First-principles data

| crystal | space group | case | method | remark | surface energy per unit area [J/m²] |
|---|---|---|---|---|---|
| YWO4 | Cmmm | (010) slab, 3.4 Å film | r²SCAN | - | 1.11 |
| TiAgAl2 | I-4m2 | (100) slab, 5.8 Å film | PBEsol+SOC | - | 1.76 |
| Ti2MoCu | Fm-3m | (110) slab, 4.3 Å film | r²SCAN | - | 2.17 |
| Ca5Mg4Y | P4/mmm | (101) slab, 11.4 Å film | HSE | doubtful: it includes the strain energy of another functional's geometry | 0.66 |